Computed values

[PBEsol] monoclinic ordered Ga0.8Al0.2As(010) surface (Cm), 6.0 Å film: CBM depth below vacuum = 4.9 eV
[HSE06] tetragonal zircon BiVO4, Ni substitutional on Bi (Ni_Bi), 1 in 8: computed HOMO-LUMO energy gap ΔE_HL = 1.508 eV, total spin magnetic moment of the cell = 3 Bohr magnetons, largest single-site spin moment (m_max) = 2.086 Bohr magnetons
[HSE06] tetragonal yttrium platinum arsenide YPt3As(100) surface (I4mm), 4.0 Å film: WF = 4.0 eV
[LDA] tetragonal intermetallic Y2NiAl8 (P4/mmm), neutral Ni-on-Al antisite (Ni_Al) (site 3 of 3), 33-atom cell: DOS near E_F (about ±0.4 eV) = 0.328 states/eV per atom
[HSE06] rhombohedral intermetallic Mg2RhAl3 (R-3m): heat of formation = -0.5 eV/atom
[LDA] trigonal cerium aluminum germanide CeAl2Ge2 (P-3m1): DOS near E_F (about ±0.2 eV) = 2.023 states/eV per atom, spin polarization near the Fermi level = 68.75 %, largest single-site spin moment (m_max) = 0.692 Bohr magnetons
[SOGGA] hexagonal lanthanum lead antimonide La5Pb3Sb (P6_3/mcm): DOS near E_F (about ±0.4 eV) = 0.893 states/eV per atom
[r2SCAN] trigonal Al6P2As3Sb (P3m1), neutral P-on-As antisite (P_As) (site 3 of 3), 48-atom cell: average nearest-neighbor outward relaxation at the defect site = -0.053 angstrom, greatest distance moved by any host atom = 0.071 angstrom
[PBE0] Ga5N3As2 (C2): computed bandgap energy = 2.1 eV
[TPSS] cubic barium tin bismuth oxide Ba2SnBiO6 (Fm-3m): DOS near E_F (about ±0.4 eV) = 0.111 states/eV per atom
[r2SCAN] Cr2TeO6 (P42/mnm), (001) surface, 13.7 Å film: valence band maximum below the vacuum level = 7.3 eV
[PBEsol] orthorhombic Al4TiGeO10 (Amm2), F substitutional on O (F_O) (next to 2 Al and 1 Ti), 1 in 30: computed largest energy gap near the Fermi level = 3.324 eV, computed HOMO-LUMO energy gap ΔE_HL = 0.166 eV
[r2SCAN] Al8As7Sb (Cm), neutral Al-on-As antisite (site 4 of 7), 32-atom cell (remark: doubtful: the moment doesn't fit the electron count, so bands are partly filled on this k-mesh): total spin magnetic moment of the cell = 1.333 Bohr magnetons, largest single-site spin moment (m_max) = 0.216 Bohr magnetons
[HSE06] 413 MAX phase Ti4AlN3, Cu substitutional on Ti (Cu_Ti) (6-fold site), 12.5% Cu: computed HOMO-LUMO energy gap ΔE_HL = 0.000 eV
[r2SCAN+SOC] delta-TiN, Pt substitutional on Ti (Pt_Ti), 1 in 27 (remark: doubtful: it includes the strain energy of another functional's geometry): energy of substitution = 8.0 eV
[LDA] rhombohedral ordered Cd0.5Hg0.25Zn0.25Te (R3m), Bi substitutional on Te (Bi_Te) (next to 1 Cd and 3 Hg), 1 in 16 (remark: doubtful: the moment doesn't fit the electron count, so bands are partly filled on this k-mesh): total spin magnetic moment of the cell = 0.617 Bohr magnetons, largest single-site spin moment (m_max) = 0.110 Bohr magnetons
[PBEsol] ZrCoBC (P4/nmm): DOS near E_F (about ±0.2 eV) = 0.300 states/eV per atom, Hill shear modulus = 134.5 GPa, modulus of elasticity (Hill average) = 341.6 GPa, C11 = 411.3 GPa, C12 = 171.6 GPa, C13 = 154.8 GPa
[HSE06] monoclinic iridium nickel germanide Ir7NiGe4 (C2/m) (remark: doubtful: it includes the strain energy of another functional's geometry): heat of formation = -0.2 eV/atom
[r2SCAN] monoclinic intermetallic Y2PtZn5 (P2_1/m), Ga substitutional on Zn (Ga_Zn) (9-fold site), 1 in 20: energy of substitution = -0.4 eV
[PBEsol] Zr5TiTa2N2 (I4/mmm) (remark: doubtful: the cell and its end members may not have kept one structure): formation energy referenced to the Pm-3m phases of Ti3TaN and Zr3TaN = 13.76 meV per atom
[HISS] FeCo2 (C2/m), (001) surface, 11.9 Å film: computed bandgap energy = 0.0 eV
[r2SCAN] tetragonal intermetallic Pt4AuCu (P4/mmm), neutral Au vacancy defect (Vac_Au), 24-atom cell: DOS near E_F (about ±0.4 eV) = 1.089 states/eV per atom
[rev-vdW-DF2] trigonal tantalum molybdenum carbide Ta3MoC2 (P3m1): DOS near E_F (about ±0.4 eV) = 0.343 states/eV per atom
[HSE06] In2Al2AsSb3 (P3m1), neutral Sb-on-In antisite (next to 4 Sb), 32-atom cell: computed HOMO-LUMO energy gap ΔE_HL = 0.000 eV